unsupported 6-cation-layer HfO2 (101) slab cleaved from the tetragonal P42/nmc phase, indexed on a 3.6 × 3.6 × 5.2 Å cell, bare, doped with 1 N for O and 1 F for O per 45 Å² cell, dopants in the middle layers by PBEsol on r2SCAN+rVV10 geometries (remark: not checked against measurements; the doped film is only metastable) → solution energy (taking up HF and NH3 and giving off H2O) 1.892 eV per N, absolute difference in vacuum-level step between the doped and undoped films 0.09 eV
free-standing (-111) slab of monoclinic (P21/c) Hf0.5Zr0.5O2 with 6 cation layers, Hf and Zr in alternate planes, bare, doped with 2 N for O and 1 O vacancy per 44 Å² cell, dopants in the middle layers by r2SCAN on r2SCAN+rVV10 geometries (remark: not checked against measurements) → energy to dissolve nitrogen, consuming NH3 and producing H2O 3.241 eV per N, absolute difference in vacuum-level step between the doped and undoped films 0.28 eV